When LiCu2PS4 [Pmn2_1, #31] is calculated with DFT-r2SCAN, the mass density is 3.21 g cm⁻³, the energy relative to the most stable decomposition products is 112 meV per atom and the atomisation energy per atom is 3.57 eV per atom.

We ran DFT-HSE06 on SbIF2 [Pmn2_1, #31] and found that its calculated direct band gap is 2.81 eV and its calculated band gap with SOC is 2.65 eV.